DFT results

With ωB97X-D3(BJ), we obtain for gaseous CF3CH2I⁺ (doublet, cation of: 1,1,1-trifluoro-2-iodoethane) a Hirshfeld spin population on the C atom that bears no H of 0.00, a Hirshfeld spin population on the CH2 group of 0.05 and a Hirshfeld spin population on the I atom of 0.94.
With ωB97X-D3(BJ), we obtain for gaseous CHF2CF2 (name: 1,1,2,2-tetrafluoroethyl radical) a Hirshfeld spin population on the C atom that bears no H of 0.66 and a Hirshfeld spin population on the CH group of 0.07.